DFT results

At the DD-PBE0 on HSE06 geometries level, a Zr dopant on a Hf site neighboring a W dopant on a Hf site in monoclinic HfO<sub>2</sub> (P2<sub>1</sub>/c) (charge +1, spin 1/2, about C1 symmetry, nucleus: Hf with 7 O at 2.04 to 2.23 Å, 3.42 Å from the atom with the most spin) shows a spin density integrated over the atom's Voronoi cell of 0.006 electrons.

At the PBEsol on HSE06 geometries level, Cl at an interstitial site neighboring Se at a substitutional site in c-Si (charge 0, spin 1/2, about Cs symmetry, nucleus: Si with 4 Si at 2.36 to 2.37 Å, 5.84 Å from the atom with the most spin, mean of 2 alike) (remark: probably depends on the cell's size; sensitive to the k-mesh) shows a spin density integrated over the atom's Voronoi cell of 0.005 electrons.

At the DD-PBE0 on HSE06 geometries level, F on O's site next to Ti on Hf's site in HfSiO4 (I41/amd) (charge -1, spin 1, about Cs symmetry, nucleus: Si with 4 O at 1.61 to 1.64 Å, 3.61 Å from the atom with the most spin) shows a spin density integrated over the atom's Voronoi cell of 0.002 electrons.

According to r2SCAN on HSE06 geometries, a Ti dopant on a Hf site neighboring a La dopant on a Hf site in HfZrO<sub>4</sub> (Pc) (polar orthorhombic phase, Hf and Zr in alternate (001) planes, charge 0, spin 1/2, about C1 symmetry, nucleus: Zr with 7 O at 2.03 to 2.24 Å, 3.21 Å from the atom with the most spin) (remark: a lower, rearranged state exists) has a spin density integrated over the atom's Voronoi cell of -0.004 electrons.

At the HSE06 level, a Si-on-C antisite neighboring a Mg dopant on a Si site in 4H-SiC (4H polytype, charge +1, spin 1/2, on the hexagonal site of Si and the quasi-cubic site of C, about Cs symmetry, nucleus: Si with 3 C at 1.87 to 1.90 Å and 1 Si at 2.30 Å, 2.3 Å from the atom with the most spin) (remark: this charge is never the stable one) shows a spin density integrated over the atom's Voronoi cell of 0.008 electrons, a s-orbital spin population in the atom's PAW sphere of -0.001 electrons, a local p-channel spin population (PAW-sphere projection) of -0.003 electrons and a d-orbital spin population in the atom's PAW sphere of 0.003 electrons.

According to r2SCAN on HSE06 geometries, H at an interstitial site neighboring a Nb dopant on a Zr site in m-ZrO<sub>2</sub> (charge +1, spin 1/2, about C1 symmetry, nucleus: Zr with 7 O at 2.05 to 2.26 Å, 3.41 Å from the atom with the most spin) has a spin density integrated over the atom's Voronoi cell of 0.012 electrons.

According to r2SCAN on HSE06 geometries, Mo on C's site in C (Fd-3m) (charge 0, spin 1, about Td symmetry, nucleus: C with 4 C at 1.54 Å, 3.57 Å from the atom with the most spin, mean of 6 alike) has a spin density integrated over the atom's Voronoi cell of 0.000 electrons.

According to HSE06, the B vacancy neighboring a Si dopant on a B site in h-BN (at the measured lattice, charge -1, spin 1/2, about C1 symmetry, nucleus: Si with 4 N at 1.64 to 1.92 Å, part of the defect, 4.01 Å from the atom with the most spin) has a spin density integrated over the atom's Voronoi cell of 0.002 electrons, a local p-channel spin population (PAW-sphere projection) of 0.001 electrons and a d-orbital spin population in the atom's PAW sphere of 0.001 electrons.

At the r2SCAN on HSE06 geometries level, the O vacancy neighboring a F dopant on an O site in zircon (ZrSiO<sub>4</sub>) (charge -2, spin 1/2, about Cs symmetry, nucleus: O with 1 Si at 1.62 Å and 2 Zr at 2.13 to 2.26 Å, 3.88 Å from the atom with the most spin, mean of 2 alike) shows a spin density integrated over the atom's Voronoi cell of 0.021 electrons.

According to PBEsol on HSE06 geometries, a Nb dopant on a Sn site neighboring an In dopant on a Sn site in rutile SnO<sub>2</sub> (P4<sub>2</sub>/mnm) (charge +1, spin 1/2, about Cs symmetry, nucleus: Nb with 6 O at 1.90 to 2.05 Å, part of the defect, 5.02 Å from the atom with the most spin) has a spin density integrated over the atom's Voronoi cell of -0.001 electrons.

According to HSE06, a Sc dopant on an Al site in corundum (Al<sub>2</sub>O<sub>3</sub>) (charge +1, spin 1/2, about C1 symmetry, nucleus: Sc with 6 O at 1.98 to 2.12 Å, part of the defect, 4.29 Å from the atom with the most spin) has a spin density integrated over the atom's Voronoi cell of 0.001 electrons, a local p-channel spin population (PAW-sphere projection) of 0.001 electrons and a d-orbital spin population in the atom's PAW sphere of 0.001 electrons.

According to HSE06, a Si dopant on an As site neighboring a Ga-on-As antisite in ZB GaAs (charge +1, spin 1, about Cs symmetry, nucleus: As with 4 Ga at 2.42 to 2.47 Å, 4.03 Å from the atom with the most spin, mean of 2 alike) (remark: the ground state is unsure) has a spin density integrated over the atom's Voronoi cell of 0.057 electrons, a s-orbital spin population in the atom's PAW sphere of 0.001 electrons, a local p-channel spin population (PAW-sphere projection) of 0.032 electrons and a d-orbital spin population in the atom's PAW sphere of 0.001 electrons.

According to DD-PBE0 on HSE06 geometries, Ge on Si's site next to interstitial Cu in α-quartz SiO2 (P3221) (charge 0, spin 1/2, about C1 symmetry, nucleus: Si with 4 O at 1.61 to 1.62 Å, 2.78 Å from the atom with the most spin) (remark: this charge is never the stable one) has a spin density integrated over the atom's Voronoi cell of 0.004 electrons.